Simulation summary

Q: What does r²SCANh give for monoclinic Na$_2$LiScO$_2$(N$_3$)$_2$ (No. 8)?
A: The volume is 11.4 Å3/atom.